Within DFT-PBE, a two-dimensional (2D) nanosheet of SnZrTe₄ (under an in-plane biaxial strain of -1%) is found to have a work function φ of 5.21 eV.